Within r2SCAN-D4/SMD//B3LYP-D4 with no outer waters and a literature proton hydration energy, the aqueous equilibrium [Ni(C2HO4)(H2O)5]⁺ ⇌ [Ni(C2O4)(H2O)4] + H2O + H⁺ (ligand, in any protonation state: oxalate) (remark: the same calculation in ωB97M-V/SMD missed its lab check; the method's mean absolute error on like measurements is 4.0 log units) is found to have an acid dissociation constant (pKa) at 25 °C of -1.3.
the vapor-phase ligand metathesis of NbCl5 with AlH3 giving NbHCl4 and AlH2Cl was studied in PBE0-D3(BJ)//ωB97X-D3(BJ) (remark: not checked against measurements), where its enthalpy of reaction at 298 K equals -60.0 kJ/mol.
Within r2SCAN with semicore states, an O atom (bonded to 2 In and 2 Zn at 2.06 to 2.14 Å) in amorphous In-Ga-Zn-O (In:Ga:Zn = 1:2:1) (sample 3, generated by quenching, no defect introduced) (remark: such values missed their lab check; a learned potential made the glass) is found to have a nuclear quadrupole coupling constant C_Q of ¹⁷O of 1.83 MHz.
the neutral complex [MnCl(OH)(H2O)4] in water (octahedrally coordinated, sextet spin state) was studied in B3LYP-D4/C-PCM with no outer waters (remark: a structure keeps a stray imaginary mode), where its bond distance d(O–H) for the H with the most positive atomic charge equals 0.971 Å, its ZPE equals 283.8 kJ/mol and its coordination number of the Mn center equals 6.
Within HSE06 + Boltzmann transport with a constant relaxation time, half-Heusler MgNiSb (r2SCAN-relaxed structure) (remark: the same calculation in r2SCAN missed its lab check on Hall coefficients for a constant mean free path) is found to have a weak-field ordinary Hall coefficient at 295 K of 1.65 ×10⁻¹⁰ m³/C.
A C atom (bonded to 3 H and Si; one of 2 alike) of intact adsorbed SiMe2Cl2 on bare RuAl (110) substrate (coverage = 1.00/nm2) was studied in PBEsol ΔSCF on r2SCAN+rVV10 geometries (remark: not checked against measurements; at best metastable, as a reacted form is lower; the hole is probably overscreened in this small cell), where its core-level C 1s binding-energy shift (relative to C bonded to 3 H and Si in gaseous SiMe2Cl2, after adding the adsorbate-free surface's work function) equals -0.80 eV.
Within r2SCAN ΔSCF on r2SCAN+rVV10 geometries, a Mo atom (bonded to O and 4 Cl, and to Ni of the surface) of intact adsorbed MoOCl4 on bare NiAl(110) (coverage 1.08 per nm²) (remark: its lab check passed, but had no case like this; may be in another magnetic state; its calibration, in a metal, may not carry over; at best metastable, as a reacted form is lower; less sure for a transition metal in a compound) is found to have a Mo 3d5/2 core-electron binding energy (CEBE) from EF on a scale anchored to one measured line of 229.00 eV.
the aqueous cleavage of the Si-O bond of Si(CH3)3-OSiH3 (a cluster model of a low-k organosilicate) by HF with H3PO4 (3 further explicit waters, etchant at 1 mol/L, its parts already together, direct path with no adduct) was studied in LC-ωPBE-D3(BJ)/SMD//B3LYP-D4 (remark: this method missed its lab check), where its free energy of the pre-reaction complex with respect to the isolated reactants at 25 °C equals 21.8 kJ/mol, its Gibbs energy of activation Δ‡G with respect to the separate reactants (Si-F forms as Si-O breaks, transfer of 4 H, T = 25 °C) equals 99.5 kJ/mol and its relative Gibbs energy of the post-reaction complex (25 °C, separated reactants as zero) equals 24.6 kJ/mol.
a parallel bilayer of H-WTe2 on H-MoTe2 in AbA BcB stacking (site order bottom to top, uppercase = anion, coherently strained layers) was studied in rev-vdW-DF2 with spin-orbit coupling (remark: not checked against measurements), where its valence-band maximum (VBM) at K vs. vacuum above the slab equals -4.635 eV, its fraction of the VBM probability density in layer 1 from the bottom equals 2 %, its fraction of the VBM probability density in layer 2 from the bottom equals 98 %, its K-point conduction-band minimum (CBM) measured from the upper-surface vacuum level equals -3.971 eV, its wavefunction weight on layer 1 from the bottom at the conduction band edge Ec equals 100 % and its wavefunction weight on layer 2 from the bottom at the conduction band edge Ec equals 0.00 %.
Within ωB97X-D3(BJ), the gas-phase reaction Mo(MeCp)(CO)(NO) + HOSiH2OSiH2OH → MoH(OSiH2OSiH2OH)(MeCp)(CO)(NO) (second reactant: a molecular model of a pair of neighbouring silanols; surface modeled: silica) is found to have a Hirshfeld charge of Mo in the first reactant of 0.43 e, a separation between the H and O atoms of the second reactant's reacting bond of 0.97 Å and a second-reactant Mayer bond order for the H–O bond that undergoes reaction of 0.93.
A Cl atom (in Cl3OW; bonded to W) of reacted WOCl4 (split into Cl3OW (on Ir) and Cl (on Ir)) on bare Ir(111) (coverage 0.98 per nm²) was studied in RPBE ΔSCF on r2SCAN+rVV10 geometries (remark: its lab check passed, but had no case like this; other products may be lower; a charge-transfer final state, so the main line may lie higher), where its Cl 2p3/2 core-electron binding energy (CEBE) from EF on a scale anchored to one measured line equals 198.48 eV.
Within PBE0-D3(BJ), the gas-phase reaction GaEtCl2 → GaEtCl + Cl (remark: not checked against measurements) is found to have a bond dissociation enthalpy, ΔH_298 of 418.7 kJ/mol and a reaction entropy change at 298 K, 1 bar of 146 J/(mol K).
the reaction CHNH2* → CHNH* + H* on Si-terminated tetragonal MoSi2(112) was studied in harmonic transition-state theory on RPBE//rev-vdW-DF2, where its log10 of the reverse rate coefficient in s⁻¹ per surface site at 300 °C, for unit coverages of the reacting species equals 1.3.
Ga-doped m-Hf0.5Zr0.5O2 (P21/c), 6.25 cat% Ga, with 1.56% compensating O vacancies (in-plane lattice fixed to the polar phase's (001) plane at +1% biaxial strain, most stable orientation of this phase, one Hf15Zr15Ga2O63 special quasirandom structure) was studied in GGA-PBEsol (remark: not checked against measurements), where its total energy difference with respect to the Pca2_1 ferroelectric film equals -49.1 meV per formula unit.
The reaction Ru(tmm)(CO)3 → Ru(CO)3* + tmm* (Ru(tmm)(CO)3 = tricarbonyl(trimethylenemethane)ruthenium) at a full inhibitor layer of 1-octanethiol (bound by OctSH → C8H17S* + ½ H2; 6.1 per nm²), less one molecule per cell, on bare Cu(111) (1.48 nm² cell) was studied in r2SCAN+rVV10 (remark: not checked against measurements; from a constrained structure, not a true saddle; the inhibitors move aside, over an unknown barrier), where its transition-state level, with the zero of energy at the separated reactants equals 2.80 eV, its activation energy from the adsorbed state equals 3.38 eV and its shift of the transition-state energy by the inhibitor, inhibited less uninhibited surface, each at its best site equals 3.33 eV.
The reaction NH3(g) → N(surface) + 3/2 H2(g) on N/Al(110) with 1.1 N atoms nm⁻² adsorbed on the originally clean surface (periodic surface cell, 0.90 nm² in area) was studied in r2SCAN+rVV10 (remark: this method missed its lab check), where its ΔEr averaged over coverage from 0 to this value equals -0.38 eV.